Computed values

## BaSrNi2S6 [P-3m1], 2/2 SL
DFT (r2SCAN) results
formation energy: -1.1 eV per atom

## Mn2SSe2, 2D sheet, bilayer, parallel stacking, Se over S
DFT (r2SCAN) results
WF: 5.7 eV

## OsAl2 [Pnma]
DFT-PBEsol results
V/N: 14 Å^3/atom

## CsKCAs2 [Cm], 1/1 SL
r²SCAN+D3(BJ) results
remark: doubtful
average electron effective mass: 0.91 m_e